Computed values

compound; system; functional; remark; etch product desorption energy [eV]
amorphous HfO₂ (6.7 F nm⁻²); reaction HfI* + 3 F* → Hf vacancy + HfF3I(g) at a top Hf atom (originally bonded to 5 F and 1 O), 1.19 nm² surface cell; RPBE//r2SCAN+rVV10; "not checked against measurements; one patch of a glass that a learned potential made; the surface is metastable, as it has a lower form"; 1.34
NiCl2(10-14); reaction Ni(OH)* + Cl* → Ni vacancy + NiCl(OH)(g) at a top Ni atom (originally bonded to 5 Cl), 1.44 nm² cell; ωB97M-V//r2SCAN+rVV10; not checked against measurements; 4.02
CoCl2(10-14) with one added CoCl2 unit; reaction Co(py)* + 2 Cl* → CoCl2(py)(g) (py = pyridine) at the added Co atom (originally bonded to 4 Cl), 1.49 nm² cell; rev-vdW-DF2//r2SCAN+rVV10; not checked against measurements; 1.87
(110) surface of CuI; reaction Cu(py)* + I* → Cu vacancy + CuI(py)(g) (py = pyridine) at a top Cu atom (originally bonded to 3 I), 1.52 nm² surface cell; rev-vdW-DF2//r2SCAN+rVV10; "not checked against measurements; includes a rearrangement of the surface; the vacancy's form may be peculiar to r2SCAN+rVV10"; 2.18